When CeOs4P12 in Im-3 is calculated with DFT (r2SCAN), the heat of formation is -0.72 eV per atom.
When 1T-VCl2 is calculated with vdW-DF3-opt2, the heat of formation is -1.37 eV per atom. As measured, VCl2 (P-3m1) has a formation enthalpy of -110 kcal/mol (CdI2 type, 298 K).
When alpha-BeH2 is calculated with DFT (PBEsol), the heat of formation is -0.06 eV per atom. As measured, BeH2 (phase not stated) has a formation enthalpy of -19 kJ/mol, or -0.0656 eV/atom (298 K).
When UAs2 in P4/nmm is calculated with DFT (PBEsol), the heat of formation is -0.62 eV per atom. Measurements on UAs2 (P4/nmm) find a formation enthalpy of -251 kJ/mol, or -0.8671 eV/atom (298 K).